First-principles data

Compound, Case, Functional, Remark, C_Q(¹⁷O) [MHz]
glassy InGaZnO4, "O atom (bonded to 1 In and 2 Ga; 3.13 Å from the defect) at interstitial H (charge +1; as a hydroxyl; nearest metals Ga at 2.4 Å, Zn at 2.5 Å, In at 2.7 Å, Ga at 2.8 Å and In at 3.1 Å)", HSE06 on r2SCAN geometries, such values missed their lab check; a learned potential made the glass, 4.24